Computed values

formula & system & method & remark & result \\
\hline
freestanding (001)-oriented Hf$_{0.5}$Zr$_{0.5}$O$_2$ thin film 8 cation layers thick, cut from the ferroelectric orthorhombic Pca2_1 phase & polar axis c, Hf and Zr in alternate planes, with 1 × (OH⁻ added on the positive face and H⁺ added on the negative face) per 26 Å² cell & r2SCAN on r2SCAN+rVV10 geometries & not checked against measurements; rough, as the bare film leaves this phase & H$_2$O uptake energy of the bare film, normalised to the number of charge pairs placed on its faces (negative if favourable) -1.292 eV \\
a free-standing (011) film of 8 cation layers cut from polar orthorhombic (Pca21) HfO2 & polar axis c, 1×2 cell, with 1 × (OH⁻ added on the positive face and H⁺ added on the negative face) per 74 Å² cell & r2SCAN on r2SCAN+rVV10 geometries & not checked against measurements; includes the effect of the field from its faces' net charge; rough, as the bare film leaves this phase & H$_2$O uptake energy of the bare film, normalised to the number of charge pairs placed on its faces (negative if favourable) 0.343 eV \\
free-standing rutile (P42/mnm) TiO$_2$(001) slab with 10 cation layers & 2×2 cell, with 4 NH3 taken up on each face per 84 Å² cell & r2SCAN+rVV10 & - & adsorption energy per NH$_3$ relative to the bare film (negative if favorable) -1.244 eV \\
a free-standing (100) film of 2 cation layers cut from polar orthorhombic (Pca21) ZrO2 & polar axis c, with 2 H2O taken up on each face per 26 Å² cell & HSE06 on r2SCAN+rVV10 geometries & the same calculation in r2SCAN+rVV10 missed its lab check; rough, as the bare film leaves this phase & adsorption energy per H$_2$O relative to the bare film (negative if favorable) -0.973 eV \\
a free-standing (0001) film of 6 cation layers cut from wurtzite (P63mc) ZnO & 2×2 cell, with 2 × (Cl⁻ added on the positive face and H⁺ added on the negative face) per 36 Å² cell & LDA on r2SCAN+rVV10 geometries & not checked against measurements; rough, as the bare film leaves this phase & HCl uptake energy of the bare film, normalised to the number of charge pairs placed on its faces (negative if favourable) -2.997 eV \\
freestanding (0001)-oriented film of wurtzite AlN (P63mc, 2 cation layers thick) & 2×2 cell, with 1 × (N³⁻ added on the positive face and N³⁻ taken off on the negative face) per 33 Å² cell, faces named by its polarization as cut & r2SCAN+rVV10 & not checked against measurements; unsure, as the film's gap is nearly or fully closed in r2SCAN+rVV10; the film left that phase as it relaxed, and what it became depends on the search; the phase may yet survive in DFT; rough, as the bare film leaves this phase & E(film with charges on its faces) − E(bare film), per charge pair 7.601 eV \\
free-standing (0001) film of 4 cation layers cut from hexagonal (P-3m1) La2O3 & indexed on a 3.9 × 3.9 × 6.1 Å cell, 2×2 cell, with 3 H2O taken up on each face per 53 Å² cell & r2SCAN+rVV10 & this method missed its lab check; the film left that phase as it relaxed, and what it became depends on the search; the phase may yet survive in DFT & adsorption energy per H$_2$O relative to the bare film (negative if favorable) -1.570 eV \\